First-principles data

- Si, substitutional potassium impurity (K_Si), neutral, 1 unpaired electron, K relaxed off the site: r2SCAN (remark: rough, as an atom is too loosely held to be harmonic) on-site force constant of K along the softest direction 1.9 eV/Å², on-site force constant of K along the intermediate principal axis 4.1 eV/Å², K self-force constant along the stiffest principal axis 6.0 eV/Å²